Calculated properties

[r2SCAN] lithium antimonate (Pnna): Bader volume averaged over Li sites = 3.1 Å³, Bader volume averaged over Sb sites = 9.0 Å³, Bader volume averaged over O sites = 14.0 Å³